Computed values

compound  space group  case  theory  result  measured
corundum-type Ga2O3(11-20)  -  10.0-Å-thick slab  LDA  calculated band gap 1.59 eV  bulk Ga2O3 (α, corundum, R-3c): band gap = 5.1 eV
PbSn3Fe2  Fmm2, No. 42  -  PBEsol  formation energy 0.04 eV/atom  -